Computed values

r2SCAN meta-GGA run on Ge4Nb5 (121) surface (Pnma) finished: work function = 4.39 eV
DFT (PBEsol) run on YRh2Ge2 (I4/mmm), (105) surface finished: work function = 4.04 eV
r2SCAN+rVV10 run on GaLa6Si2 (100) surface (Immm) finished: work function = 2.92 eV
r2SCAN meta-GGA run on Ir2ZnSi (P4/mmm), (001) surface finished: work function = 4.09 eV